Simulation summary

HSE06 + SOC gives conduction electrons in Cd3ZnSe4 [P-43m] a peak thermoelectric power factor per relaxation time at 300 K of 1.4 ×10¹⁰ W/(m K² s), a peak thermoelectric power factor per relaxation time at 600 K of 3.7 ×10¹⁰ W/(m K² s) and a peak thermoelectric power factor per relaxation time at 900 K of 6.7 ×10¹⁰ W/(m K² s).
PBEsol+U predicts that Tm2Ru2O7 [Fd-3m] has an electronic dielectric constant of 7.14, a lattice contribution to the static dielectric constant of 12.9, a refraction index of 2.67, a birefringence δ of 0.000, a below-bandgap Fresnel reflectance of 0.207 and an electronic part of the polarisability (αel) of 20.2 Å³ per formula unit.
r2SCAN+rVV10 and r2SCAN predicts that Na2ZnSn2S6 [Fdd2] has a stiffness matrix element C44 of 8.1 GPa, a stiffness matrix element C55 of 14.7 GPa and a stiffness matrix element C66 of 14.4 GPa.
HSE06 + SOC gives conduction electrons in PdP2 [C2/c] a S (900 K, doping 1e+18 cm⁻³) of -541 uV/K, a S (900 K, doping 1e+19 cm⁻³) of -418 uV/K, a S (900 K, doping 1e+20 cm⁻³) of -237 uV/K and a S (900 K, doping 1e+21 cm⁻³) of -105 uV/K.